First-principles data

Hf3TaFe4(110) surface (P4/mmm, tetragonal), 6.5 Å thick layer by DFT-r2SCAN -> work function 4.47 eV
Al3B2As5(100) surface (I-4m2, tetragonal), 5.6 Å thick layer by DFT-PBEsol -> work function 4.81 eV
HfZrCTe (P-3m1, trigonal), tantalum atom occupying a hafnium lattice site, 1 in every 8 substituted by DFT-r2SCAN -> substitutional energy 1.32 eV
magnesium monoxide (MgO) (P6_3mc, hexagonal), (10-10) surface, 11.3 Å thick layer by BEEF-vdW -> surface energy γ 1.53 J/m^2; vs experimental value: MgO (Fm-3m): mean surface energy 1 J/m² (298 K, in vacuum or inert gas)
C15 Laves phase TaV2, scandium atom occupying a tantalum lattice site, 1 in every 8 substituted by DFT-HSE06 -> substitutional energy 1.94 eV
Pt4Zn2CdAl (Amm2) by r2SCAN+SOC (remark: doubtful: it includes the strain energy of another functional's geometry) -> energy of mixing ΔE_mix (reference states: Pt4Zn3Al and Pt4Cd3Al, both in space group I4/mmm) 41.33 meV per atom
BaNb7O9 (P4/mmm), Cd substituting for Nb (site 3 of 3), 14.3% Cd by HSE12s -> density of electronic states g(E) within roughly 0.4 eV on either side of the Fermi level 0.190 states/eV per atom
Pt2Al3 (P-3m1, trigonal) by DFT-HSE06 -> density of electronic states g(E) within roughly 0.4 eV on either side of the Fermi level 0.157 states/eV per atom